Calculated properties

* amorphous HfO2 with 6.7 OH per nm², full inhibitor layer of trimethoxy(phenyl)silane (bound by SiPh(OMe)3 + H* → SiC8H11O2* + CH4O), 1.19 nm² cell, 2.5 molecules per nm²: ωB97M-V//r2SCAN+rVV10 (remark: r2SCAN+rVV10 missed its lab check on layers' densities and losses; one patch of a glass that a learned potential made; sensitive to the site) mean reaction energy per molecule -1.07 eV, reaction energy of putting back the most weakly held molecule -0.99 eV
* α-cristobalite SiO2(101) with 4.9 single silanols per nm², band of the skeletal bend at CH bonded to two C (mixed with the C-C stretch of CH bonded to two C; skeletal bend at C bonded to two C and Si; the higher in wavenumber of 2 such; one mode per cell) at the reacting site after the step O-H* + SiPh(OMe)3 → O-SiPh(OMe)2* + MeOH, 1.6 nm² cell: rev-vdW-DF2 (remark: not checked against measurements; the product may have lower forms) infrared intensity (per cell, field normal to the surface) 0.7 km/mol
* amorphous InGaZnO4 of low density (5.24 g/cm³), metal atom (of those within 4 Å) whose 1s level changes most at an O vacancy (charge +2): HSE06 ΔSCF on r2SCAN geometries (remark: not checked against measurements; a learned potential made the glass; without the cell's charged background, about 0.2 eV higher per unit of positive charge; some sites aren't minima in HSE06; most sites include a lasting rearrangement of the glass) core-level Zn 2p binding-energy shift (relative to its element's mean in the defect-free film, mean over 20 sites where that is Zn) 0.62 eV, core-level Zn 2p binding-energy shift (relative to its element's mean in the defect-free film, lowest of 20 sites where that is Zn) -0.80 eV, core-level Zn 2p binding-energy shift (relative to its element's mean in the defect-free film, highest of 20 sites where that is Zn) 1.35 eV, core-level Zn 2p binding-energy shift (relative to its element's mean in the defect-free film, mean over the 11 sites where it's bonded to 3 O) 0.84 eV, core-level Zn 2p binding-energy shift (relative to its element's mean in the defect-free film, mean over the 9 sites where it's bonded to 4 O) 0.35 eV
* clean (0001) surface of ruthenium, Cl atom (bonded to Ta, and to Ru of the surface; one of 2 alike) of intact adsorbed TaCl5, θ = 0.99 nm⁻²: r2SCAN on r2SCAN+rVV10 geometries Bader charge of Cl (ground state) -0.52 e, Bader charge of Cl (with the core hole, counting its charge) -0.02 e, adsorbate's gain of Bader electrons with the core hole (which overstates the charge transfer) 0.71